crystal  system  theory  remark  result
bcc W(001)/C (8.3 atoms/nm²)/bcc W(001) interface  stacking from bottom to top, close-packed rows parallel  r2SCAN  an idealized interface  Bader charge of interlayer C, averaged over atoms -1.69 e; minimum C-W distance 2.01 Å
interface between two B20 CoSi(001) slabs with 7.8 interfacial C atoms per nm²  stacking from bottom to top, close-packed rows parallel  r2SCAN  an idealized interface; a lower structure may exist  Bader charge of interlayer C, averaged over atoms -0.53 e; minimum C-Si distance 2.00 Å; minimum C-Co distance 1.82 Å